Simulation summary

compound	space group	method	μh from full matrix elements [cm²/(V s)]
rock-salt SrO	Fm-3m	full matrix elements in PBEsol, on HSE06's bands	8
Mg2ZnP2	P3m1	full matrix elements in PBEsol, on HSE06's bands	76